{"formula": "2H-MoSe2", "case": "Fe substitutional on Mo, substitution level 1/8", "xc": "PBEsol0", "net spin magnetic moment per cell [μB]": 2, "largest on-site spin moment [μB]": 3.060}
{"formula": "Nb", "sg": "Im-3m", "case": "neutral Nb vacancy, 32-atom cell", "xc": "DFT (PBE)", "mean outward NN displacement Δr around the defect [Å]": -0.144, "largest displacement of a host atom [Å]": 0.144}
{"formula": "orthorhombic YMnO3", "sg": "Pnma", "case": "(100) surface, 11.2 Å film", "xc": "DFT (PBEsol)", "largest on-site spin moment [μB]": 3.070}
{"formula": "tetragonal Pt5 Rh3", "sg": "I4/mmm, #139", "case": "neutral O interstitial defect, 32-atom cell, Pt-rich growth conditions", "xc": "DFT (PBEsol)", "E_f [eV]": 1.41}